According to PBEsol on HSE06 geometries, a vanadium-for-Si substitution neighboring F in an interstitial position in 4H-SiC (4H polytype, charge +1, spin 1/2, on the quasi-cubic site of Si, about C1 symmetry, nucleus: C with 3 Si at 1.87 to 1.88 Å and 1 V at 1.91 Å, 1.91 Å from the atom with the most spin) has an isotropic HFCC for ¹³C of -10.3 MHz, a dipolar part of the ¹³C hyperfine interaction, (A∥ − A_iso)/2 of -0.87 MHz and a N↑ − N↓ in the atom's Voronoi cell of -0.019 electrons.
According to DFT-HSE06, a N_C-S_C pair in C (Fd-3m) (charge +2, spin 1/2, about C3v symmetry, nucleus: C with 4 C at 1.52 to 1.55 Å, 2.3 Å from the atom with the most spin, mean of 3 alike) has an isotropic HFCC for ¹³C of 8.70 MHz, a dipolar part of the ¹³C hyperfine interaction, (A∥ − A_iso)/2 of 1.54 MHz, a N↑ − N↓ in the atom's Voronoi cell of 0.010 electrons, a site-projected net spin of s character (PAW sphere) of 0.001 electrons and a p-projected spin magnetization within the atom's PAW sphere of 0.005 electrons.